DFT results

* hydroxylated (0001) surface of α-quartz SiO2 with 9.7 geminal Si-OH groups per nm², etch step (*O)Si(OH)3 + H2O(g) → *OH + Si(OH)4(g) (H2O breaking the last Si-O back bond, with a neighbouring group of the surface as the proton's relay; once the site has reacted with 1 H2O), simulation cell of 1.44 nm²: HSE06-D3(BJ)//r2SCAN+rVV10 calculated gap of the thin slab with its surface states (before the step) 7.48 eV, highest occupied level of the slab (before the step, relative to vacuum) -8.87 eV, lowest unoccupied level of the slab (before the step, relative to vacuum) -1.38 eV, calculated gap of the thin slab with its surface states (at the transition state) 7.00 eV, calculated gap of the thin slab with its surface states (after the step, with any gaseous product gone) 7.41 eV, highest occupied level of the slab (after the step, with any gaseous product gone, relative to vacuum) -9.06 eV
* low-density a-InGaZnO4 (ρ = 5.24 g/cm³), Zn atom (bonded to 4 O; 2.46 Å from the defect) at an O vacancy holding one H (charge -1; as H on metal; the missing O was bonded to 2 In and 1 Zn; nearest metals In at 1.6 Å, In at 1.8 Å, Zn at 2.2 Å, Zn at 2.6 Å and In at 3.4 Å): r2SCAN meta-GGA (remark: not checked against measurements; a learned potential made the glass; metals trap two of the electrons, and in HSE06 such forms are almost never as stable as charge +1; without the cell's charged background, about 0.2 eV higher per unit of positive charge; with the core hole its sign may differ) initial-state Zn 1s binding-energy shift (relative to its element's mean in the defect-free film) -0.05 eV, initial-state Zn 1s binding-energy shift (relative to the same atom without the defect) 0.34 eV